Crystal; Symmetry; System; Functional; Result
RbFeSiO₄; P31c; start: r²SCAN; spin-polarised G₀W₀@r2SCAN; margin from the conduction edge up to the lowest empty d level by G0W0 from r2SCAN 0.00 eV
HgMnTe; P4/nmm; -; r2SCAN+rVV10; "density 7.25 g/cm³; energy above competing phases 55 meV/atom; cohesive energy 2.56 eV/atom"
Ni₂·H₂O; Pc; -; r2SCAN+rVV10; formation energy -0.56 eV/atom
VNiSb; F-43m; (331) surface; r2SCAN+rVV10; surface energy 1.57 J/m2
Bi2O(SO4); C2/m; -; r2SCAN+rVV10; magnetic moment 0.00 μB/atom
BiSbS; Cm; -; r2SCAN+rVV10; calculated band gap 0.00 eV
MnFeSbO₆; Pmn2₁; -; r2SCAN+U; "shear modulus 106 GPa; Young's modulus 270 GPa"
NiFeO2(OH)2; Cc; -; r2SCAN+U; bulk modulus 142 GPa
Mo₃S₇; P-1; -; r2SCAN+rVV10; formation energy -0.88 eV/atom
LuCoC; P4/mmm; -; r2SCAN; formation energy -0.33 eV/atom
Ni₃SnO₅; C2/c; -; r2SCAN+U+rVV10; "largest atomic moment 1.68 μB; magnetisation 0.00 T; lead of parallel spins over the best other order -58 meV per magnetic atom"
LaMoO₃; Pnma; transition: Néel; HSE06 fit to orders, Monte Carlo; Néel temperature by the fit to orders in HSE06 396 K
FeRe3O12; P63/m; -; r2SCAN+U; volume 20.5 Å³/atom
Rh₂Zn₂H; Cmce; -; r2SCAN; "density 9.86 g/cm³; energy above competing phases 31 meV/atom; cohesive energy 3.55 eV/atom; states at Fermi level 0.26 per eV per atom"
BaMo₂O₄; Fd-3m; -; r2SCAN+U; magnetic moment 0.00 μB/atom
LaNi₂Au₃Sb₄; P2₁/m; -; r2SCAN+rVV10; formation energy -0.38 eV/atom